Simulation summary

formula & symmetry & system & functional & remark & quadrupolar coupling constant C_Q of ¹¹⁵In [MHz] & N↑ − N↓ in the atom's Voronoi cell [electrons] \\
\hline
bixbyite In2O3 & Ia-3 & Cd on In's site, charge +1, spin 1, on the In site with 6 O at a mean 2.19 Å, about C2 symmetry, nucleus: In with 6 O at 2.13 to 2.22 Å, 4.33 Å from the atom with the most spin, mean of 2 alike & r2SCAN on HSE06 geometries & a lower, rearranged state exists & -102 & -0.001 \\